Computed values

Task: estimate the r2SCAN meta-GGA result for Rh2Be (I4/mmm, No. 139).
Answer: net magnetic moment μ 0.00 μ_B/atom

Task: estimate the r2SCAN+rVV10 result for InCrBr3 (C2/c, No. 15).
Answer: net magnetic moment μ 0.00 μ_B/atom

Task: estimate the r2SCAN meta-GGA result for Ca3GeSe2S2 (Cm, No. 8).
Answer: net magnetic moment μ 0.00 μ_B/atom

Q: What does r2SCAN+rVV10 give for perovskite cesium calcium hydride (Pm-3m, No. 221)?
A: The net magnetic moment μ is 0.00 μ_B/atom.

Task: estimate the r2SCAN+rVV10 result for Ba3MoO3N2 (Fmm2, No. 42).
Answer: net magnetic moment μ 0.00 μ_B/atom

Q: What does r2SCAN+rVV10 give for CoSbSe (Pmn2_1, No. 31)?
A: The net magnetic moment μ is 0.00 μ_B/atom.

Q: What does r2SCAN meta-GGA give for Ba2InGaO5 (Imma, No. 74)?
A: The net magnetic moment μ is 0.00 μ_B/atom.

Q: What does r2SCAN meta-GGA give for MoZnGa4 (I4/mmm, No. 139)?
A: The net magnetic moment μ is 0.00 μ_B/atom.

Task: estimate the r2SCAN meta-GGA result for LiAg2Sb (Cmcm, No. 63).
Answer: net magnetic moment μ 0.00 μ_B/atom

Task: estimate the DFT (PBEsol) result for Li7Lu2Ir3 (P4/mmm, No. 123).
Answer: net magnetic moment μ 0.00 μ_B/atom

Task: estimate the r2SCAN+rVV10 result for mercuric iodide (I-42d, No. 122).
Answer: net magnetic moment μ 0.00 μ_B/atom

Q: What does DFT (PBEsol) give for Mg3Pd3SnSb2 (P3m1, No. 156)?
A: The net magnetic moment μ is 0.00 μ_B/atom.

Q: What does r2SCAN meta-GGA give for AgCa2YS4 (Cmmm)?
A: The net magnetic moment μ is 0.00 μ_B/atom.

Task: estimate the r2SCAN meta-GGA result for thallium fluoride (Pm-3m, No. 221).
Answer: net magnetic moment μ 0.00 μ_B/atom

Q: What does r2SCAN meta-GGA give for CaAl2Se4 (Fddd, No. 70)?
A: The net magnetic moment μ is 0.00 μ_B/atom.

Q: What does r2SCAN meta-GGA give for ScAl3C3 (P6_3/mmc, No. 194)?
A: The net magnetic moment μ is 0.00 μ_B/atom.

Q: What does r2SCAN+rVV10 give for K2TiS3 (Imm2, No. 44)?
A: The net magnetic moment μ is 0.00 μ_B/atom.

Task: estimate the r2SCAN meta-GGA result for KCa7 (Fm-3m).
Answer: net magnetic moment μ 0.00 μ_B/atom

Task: estimate the r2SCAN+rVV10 result for Ag2In2SiSe6 (Cc, No. 9).
Answer: net magnetic moment μ 0.00 μ_B/atom

Task: estimate the r2SCAN+U result for Li2CoO3 (C2/m, No. 12).
Answer: net magnetic moment μ 0.00 μ_B/atom

Task: estimate the vdW-DF-cx result for AgBr (P4/nmm).
Answer: net magnetic moment μ 0.00 μ_B/atom

Task: estimate the r2SCAN+rVV10 result for TlAsS2 (R-3m).
Answer: net magnetic moment μ 0.00 μ_B/atom

Task: estimate the r2SCAN meta-GGA result for SnBiPo (P4/nmm, No. 129).
Answer: net magnetic moment μ 0.00 μ_B/atom

Q: What does rev-vdW-DF2 give for sodium lanthanum titanate (R32, No. 155)?
A: The net magnetic moment μ is 0.00 μ_B/atom.

Task: estimate the r2SCAN+rVV10 result for Th2Pd2Bi (P4/mbm, No. 127).
Answer: net magnetic moment μ 0.00 μ_B/atom

Q: What does r2SCAN+rVV10 give for ReAl (P4/nmm, No. 129)?
A: The net magnetic moment μ is 0.00 μ_B/atom.

Task: estimate the r2SCAN meta-GGA result for ZrMoTc2 (P4/mmm, No. 123).
Answer: net magnetic moment μ 0.00 μ_B/atom

Q: What does r2SCAN meta-GGA give for Ca2Pd3Si (R-3m, No. 166)?
A: The net magnetic moment μ is 0.00 μ_B/atom.

Task: estimate the r2SCAN+rVV10 result for BaZnSbF (P4/nmm, No. 129).
Answer: net magnetic moment μ 0.00 μ_B/atom

Q: What does DFT (PBEsol) give for rutile magnesium fluoride?
A: The net magnetic moment μ is 0.00 μ_B/atom.

Q: What does r2SCAN+rVV10 give for BaSn2S5 (Pccn, No. 56)?
A: The net magnetic moment μ is 0.00 μ_B/atom.

Q: What does r2SCAN+D4 give for ZnSb2O3Cl2 (Pnma, No. 62)?
A: The net magnetic moment μ is 0.00 μ_B/atom.